* hydroxylated α-cristobalite SiO2(101) (4.9 OH/nm², single silanols), etch step (*CH2)(*O)2SiF + CH3F(g) → (*CH2)(*O)SiF2 + *OCH3 (CH3F breaking the Si-O back bond; CH2 in place of one of the site's O neighbours), lateral cell size: 1.63 nm²: HSE06-D3(BJ)//r²SCAN+rVV10 calculated HOMO–LUMO gap of the thin slab before the step, including surface states 7.75 eV, pre-reaction highest occupied energy level of the slab with respect to vacuum -9.10 eV, energy of the lowest unoccupied state of the initial slab, referenced to vacuum -1.35 eV, calculated band gap of the thin slab at the transition state, including surface states 4.12 eV, calculated E_gap (thin slab, incl. surface states, products adsorbed) 7.26 eV